Computed values

zincite (ZnO), Cu at the Zn position adjacent to F at the O position, charge +1, spin 1/2, about Cs symmetry, nucleus: Zn with 4 O at 1.96 to 1.97 Å, 3.32 Å from the atom with the most spin, mean of 2 alike
functional: PBEsol on HSE06 geometries
eQV_zz/h (⁶⁷Zn): 3.29 MHz
Voronoi spin population of the atom: 0.003 electrons

InGaZnO4 in P2/m, monoclinic, P at the O position, Ga and Zn ordered in rows, charge 0, spin 1/2, on the O site with 2 Ga and 2 Zn at a mean 2.03 Å, about Cs symmetry, nucleus: Zn with 4 O at 1.92 to 2.04 Å and 1 P at 2.42 Å, 2.42 Å from the atom with the most spin
functional: r²SCAN on HSE06 geometries
remark: this charge is never the stable one
eQV_zz/h (⁶⁷Zn): -8.43 MHz
Voronoi spin population of the atom: 0.083 electrons

diamond cubic Si, substitutional As dopant adjacent to a substitutional Zn dopant, charge 0, spin 1/2, about Cs symmetry, nucleus: Zn with 3 Si at 2.34 to 2.42 Å and 1 As at 2.45 Å, part of the defect, 2.41 Å from the atom with the most spin
functional: DD-PBE0 on HSE06 geometries
eQV_zz/h (⁶⁷Zn): -23.9 MHz
Voronoi spin population of the atom: 0.106 electrons

sinoite (Si2N2O), Zn at the Si position, charge -1, spin 1/2, about C1 symmetry, nucleus: Zn with 1 O at 1.85 Å and 3 N at 1.91 to 2.03 Å, part of the defect, 2.03 Å from the atom with the most spin
functional: r²SCAN on HSE06 geometries
eQV_zz/h (⁶⁷Zn): 30.7 MHz
Voronoi spin population of the atom: 0.036 electrons